First-principles data

Within r2SCAN, In_Al (next to 8 Al, 2 Nb and 2 Ta) in monoclinic ordered Ta₀.₅Nb₀.₅Al₃ [C2/m] (1/36 substitution) (remark: doubtful: it includes the strain energy of another functional's geometry) is found to have a substitution energy E_sub of 1.19 eV. Within PBE, the (112̄0) facet of trigonal ordered SnSi₁.₅Ge₀.₅C₂ [P3m1] (thickness t = 3.4 Å) is found to have an ionisation energy of 4.70 eV. Within PBEsol, a (11-20) film of LiSn₂As₂ (thickness ≈ 8 Å, Ga substituted for the outermost Sn) is found to have a nearest-neighbor distance averaged over all atoms of 2.605 Å, a z_max − z_min of the atomic positions of 6.344 Å and a substituent–host nearest-neighbor distance in the film of 2.522 Å. A neutral Ga-on-As antisite in zinc-blende GaAs [F-43m] (32-atom cell, As-rich) was studied in r2SCAN (remark: doubtful: it includes the strain energy of another functional's geometry), where its formation energy equals 3.39 eV. Within PBE0, W2MoSi4Ge2 [C2] is found to have a calculated bandgap energy of 0.88 eV. monoclinic ordered In₀.₅Al₀.₅N [Cm] was studied in PBEsol (remark: doubtful), where its directionally averaged hole effective mass (harmonic mean) equals 0.469 m0. Within r2SCAN, the (010) facet of monoclinic ordered In₀.₂₅Al₀.₅Ga₀.₂₅As₀.₇₅Sb₀.₂₅ [Cm] (thickness t = 6.2 Å) is found to have an ionisation energy of 5.30 eV. Experimentally, SnS2 (P-3m1) has a band gap of 2.27 eV (monolayer). Within revTPSS, a sheet of 2H-SnS₂ (1-layer slab) is found to have a calculated bandgap energy of 1.67 eV. Experimentally, bulk ZnS (2H, P63mc) has a band gap of 3.91 eV (2 K, gap at Gamma). The (101̄0) facet of wurtzite ZnS [P6₃mc] (thickness t = 9.8 Å) was studied in HSE06@PBE, where its calculated E_g (direct) equals 3.466 eV. Within LDA, Al_Zn (site 2 of 4) in trigonal Mg₂Zn₄S₃Se₃ [P3m1] (1/12 substitution) (remark: doubtful: it includes the strain energy of another functional's geometry) is found to have a substitution energy E_sub of 0.79 eV. Within PET-MAD-S 1.6 (machine-learned potential), RbReN2F2 [C2/c] is found to have a volume per atom of 17.4 A^3/atom. A neutral Al-on-P antisite in AlPS4 [I-4] (30-atom cell, from the pure elements) was studied in PET-OMat-S (machine-learned potential), where its formation energy equals 0.56 eV. The (001) facet of rutile-type CoF₂ (thickness t = 4.8 Å) was studied in PBEsol, where its nearest-neighbor distance averaged over all atoms equals 1.891 Å, its film thickness (nucleus to nucleus) equals 3.121 Å and its shortest interatomic distance d_min equals 1.868 Å. Within rev-vdW-DF2, a sheet of monoclinic ordered W₀.₂₅Mo₀.₇₅O₃ [Cm] (1-layer slab) is found to have a cleavage energy of 0.30 J m⁻². The (110) facet of Ge (hydrogen-terminated film, 4.1 Å thick) was studied in AM05, where its calculated bandgap energy equals 1.88 eV. The (11-20) surface of MgZn4S4Se [R3m] (7.8 Å film) was studied in PBE, where its surface energy σ equals 0.34 J m⁻².